| Crystal | Symmetry | Case | Theory | Result |
|---|---|---|---|---|
| AlAs₄Ca₃Zn | C2 | - | r²SCAN | E_form -1.0 eV per atom |
| CaLi₂S₄Si | I-42m | - | r2SCAN+rVV10 | E_form -1.5 eV per atom |
| AlLaPt₂ | R-3m | - | PBE | cell volume per atom 19 Å³/atom |
| LiVF3 | R-3 | element: V | PBEsol+U+V | mean Hubbard parameter U from linear-response calculations 5.73 eV; average intersite interaction V with the ligands from linear-response theory 1.11 eV; d character of the VBM (PBEsol+U+V) 85 % |
| RbS | P3121 | - | r2SCAN+rVV10 | calculated VBM–CBM gap 2.3 eV |
| CsKSe | Pnma | - | r2SCAN+rVV10 | E_form -1.3 eV per atom |
| NaNi3CoO5 | P2/m | - | r²SCAN | cell volume per atom 9 Å³/atom |
| HgTe₃Tl₄ | Iba2 | - | r2SCAN+rVV10 | bulk modulus 25 GPa |
| FeO₄Rh | Cmmm | - | r²SCAN | cell volume per atom 10 Å³/atom |
| B₂CoFeNb₂ | Pmc2₁ | treated as non-magnetic | r²SCAN | bulk modulus 280 GPa |
| BiOF (bismuth oxyfluoride) | P4mm | - | PBE | E_form -1.7 eV per atom |
| LiBO2 | P212121 | - | G0W0 with the Bethe-Salpeter equation (from r2SCAN) | lowest zero-momentum exciton energy EX (G0W0/BSE) 10.43 eV; calculated electron–hole binding energy counted in the optical gap E_opt 1.26 eV |
| Mn2FeReO6 | P21/c | - | r2SCAN+U | E_form -1.8 eV per atom |
| Cd₂Mn₃O₈ | C2/m | - | PBE+U | crystallographic density Dx 5.61 g/cc |
| Na₅Te₃ | I4/m | - | r2SCAN+rVV10 | E_form -1.0 eV per atom |
| Ca4Sb2O | P21/m | - | HSE06 | calculated minimum direct band gap 1.13 eV |
| CsCuF₅ | P4/mmm | - | r²SCAN | calculated VBM–CBM gap 0.8 eV |
| Tb2O2ICl | P4mm | - | optB86b-vdW | E_form -3.1 eV per atom |
| Rb₃S₄Se₂U₃ | C2/m | - | PBE | calculated VBM–CBM gap 0.0 eV |
| Hg₃Te₄Tl₂ | P4₂/nnm | - | r2SCAN+rVV10 | E_form -0.1 eV per atom |
| BeCo₂Ta | Fm-3m | - | PBE | E_form -0.3 eV per atom |
| PReZr | P-62m | - | r²SCAN | net magnetic moment μ 0.0 μB/atom |
| double perovskite Ba₂O₆TaYb | - | - | r²SCAN | maximum magnetic moment on an individual atom 0.94 μB; Js 0.08 T; energy advantage of parallel spin alignment over the best alternative arrangement 1 meV per magnetic atom |
| Li2TiCl4 | Imma | - | r2SCAN+U+rVV10 | crystallographic density Dx 2.38 g/cc; ΔE vs. competing phases 6 meV/atom |